Computed values

| Crystal | Space group | Case | Functional | Remark | E_f [eV per atom] |
|---|---|---|---|---|---|
| LuIn5C3At6 | P31m, #157 | - | rev-vdW-DF2 | - | 0.13 |
| Nb2Pt2SeS3Te4 | - | sheet | WC | doubtful: it includes the strain energy of another functional's geometry | -0.46 |